DFT results

Formula; Symmetry; Theory; Total-energy difference E − E_Pmma [meV atom⁻¹]
GeSe (germanium(II) selenide); F-43m, No. 216; rev-vdW-DF2; 189.5